We ran LDA on TaWMoRu (F-43m) and found that its DOS near EF (about ±0.2 eV) is 0.752 states/eV per atom, its average electron speed at the Fermi level is 4.147 10⁵ m/s, its G_Hill is 122.2 GPa, its aggregate Young's modulus Y (VRH) is 322.8 GPa, its elastic modulus C11 is 469.2 GPa and its elastic modulus C12 is 214.9 GPa.